DFT results

When orthorhombic SnGa2ZnSr(100) (space group #44) (d_slab = 8.9 Å) is calculated with r2SCAN+SOC, the electron work function is 3.92 eV.

When orthorhombic AuPd2Ca3(010) (space group #65) (d_slab = 7.4 Å) is calculated with PBEsol, the electron work function is 3.07 eV.

When hexagonal Al6Zn3La2(10-10) (space group #189) (d_slab = 13.4 Å) is calculated with HSE06, the electron work function is 3.69 eV.

We ran PBEsol on triclinic FeN4(110) (space group #2) (d_slab = 7.1 Å) and found that its electron work function is 5.51 eV.

When tetragonal ZnRh2(001) (space group #139) (d_slab = 21.9 Å) is calculated with r2SCAN, the electron work function is 5.11 eV.

We ran r2SCAN on the (110) surface of Ta2NbWC4 (space group P4mm) (11.1 Å film) and found that its electron work function is 3.78 eV.

We ran SCAN+rVV10 on C49 ZrSi2(100) (d_slab = 3.7 Å) (remark: doubtful) and found that its electron work function is 4.41 eV. As measured, ZrSi2 (Cmcm) has a work function of 3.95 eV.

When orthorhombic NbTi2Si6(001) (space group #21) (d_slab = 19.7 Å) is calculated with LDA, the electron work function is 4.04 eV.

We ran LDA on the (100) surface of VCuAl (space group P4/nmm) (7.6 Å film) and found that its electron work function is 4.04 eV.

When monoclinic GaFeSc4(110) (space group #15) (d_slab = 12.5 Å) is calculated with mBEEF, the electron work function is 3.46 eV.

When hexagonal Al6FeGe2(10-10) (space group #189) (d_slab = 5.8 Å) is calculated with PBEsol, the electron work function is 4.21 eV.

We ran r2SCAN+SOC on a nanosheet of monoclinic VHfS2Se2 (space group #12) (1-layer) and found that its electron work function is 6.03 eV.

We ran r2SCAN on monoclinic VNb4C5(110) (space group #12) (d_slab = 11.8 Å) and found that its electron work function is 3.54 eV.

When monoclinic PtHf2Ge2(010) (space group #12) (d_slab = 6.1 Å) is calculated with HSE06, the electron work function is 4.49 eV.

We ran PBEsol on the (11-20) surface of Sc4Ag2ZnGa (space group R-3m) (11.8 Å film) and found that its electron work function is 3.85 eV.

We ran PBEsol on orthorhombic IrLaCa2(100) (space group #62) (d_slab = 7.5 Å) and found that its electron work function is 2.65 eV.

We ran vdW-DF-cx on the (10-10) surface of Pd6Sn2Si (space group P-62m) (18.0 Å film) and found that its electron work function is 4.47 eV.

When hexagonal IrRu5(10-10) (space group #189) (d_slab = 16.2 Å) is calculated with SCAN+rVV10, the electron work function is 4.50 eV.

We ran LDA on orthorhombic Bi2Ca3NaH(100) (space group #71) (d_slab = 11.5 Å) and found that its electron work function is 2.79 eV.

When tetragonal Ru5Zr4Y(110) (space group #123) (d_slab = 6.9 Å) is calculated with r2SCAN, the electron work function is 4.24 eV.

When tetragonal Al4NiLa2Ge2(100) (space group #139) (d_slab = 6.3 Å) is calculated with r2SCAN+rVV10, the electron work function is 3.67 eV.

We ran v2-sregTM on orthorhombic SnCo2Zr2(110) (space group #65) (d_slab = 14.9 Å) and found that its electron work function is 3.60 eV.

When tetragonal Al4FeSc2Ge2(100) (space group #139) (d_slab = 6.0 Å) is calculated with EV93, the electron work function is 3.84 eV.

We ran SG4 on tetragonal Al5Ni2Ti(100) (space group #139) (d_slab = 3.9 Å) and found that its electron work function is 4.36 eV.

When tetragonal Sc2BaAs2(100) (space group #139) (d_slab = 8.8 Å) is calculated with vdW-DF3-opt1, the electron work function is 3.60 eV.

We ran r2SCAN on the (110) surface of MnRhSb (space group F-43m) (6.4 Å film) and found that its electron work function is 4.39 eV.

We ran PBEsol on tetragonal ZnTi5Sb2(101) (space group #140) (d_slab = 11.4 Å) and found that its electron work function is 3.82 eV.

We ran r2SCAN-L on a (10-10)-oriented film of Ga2InNi2 (slab thickness of about 11 Å, indexed in the ordered cell, Ga atoms nearest the surface replaced with Zn) and found that its electron work function is 4.52 eV.

We ran LDA on tetragonal Ir2NbTiY(100) (space group #119) (d_slab = 4.3 Å) and found that its electron work function is 4.16 eV.

When a nanosheet of trigonal CoSe2 (space group #164) (2L) is calculated with TM, the electron work function is 5.50 eV.

We ran r2SCAN+D3(BJ)-ATM on orthorhombic SnCuNb(010) (space group #62) (d_slab = 3.9 Å) and found that its electron work function is 4.41 eV.

We ran WC on trigonal NbTa2(10-10) (space group #164) (d_slab = 12.0 Å) and found that its electron work function is 3.98 eV.